Calculated properties

Compound; Case; Functional; Remark; Isotropic ²⁹Si hyperfine coupling a [MHz]; Axial ²⁹Si hyperfine coupling b (A∥ = a + 2b) [MHz]
c-Si; complex of a substitutional Zn atom and a substitutional N atom, charge 0, spin 1/2, about Cs symmetry, nucleus: Si with 4 Si at 2.36 to 2.38 Å, 2.36 Å from the atom with the most spin, mean of 2 alike; DD-PBE0 on HSE06 geometries; the isotropic part lacks core polarization; -10.7; -5.43
4H-SiC; complex of a C-site vacancy and C-site F, 4H polytype, charge 0, spin 1/2, on the quasi-cubic site of C and the quasi-cubic site of C, about C1 symmetry, nucleus: Si with 4 C at 1.88 to 1.92 Å, 3.11 Å from the atom with the most spin; r2SCAN on HSE06 geometries; the isotropic part lacks core polarization; -59.8; -1.56